Computed values

With MS-PBEl, we obtain for trigonal Ga3AlN2P2 (P3m1) (-0.75% strain applied along the [11-20] axis) a calculated band gap of 0.00 eV.
With HISS, we obtain for triclinic MnSnF6 (P-1) a calculated band gap of 5.34 eV.
Calculations on tetragonal Y2SbO2 (I4/mmm) with HSE06 yield a calculated band gap of 0.00 eV.
With HSE06, we obtain for trigonal Sc2YAlN4 (P3m1) a calculated band gap of 2.82 eV.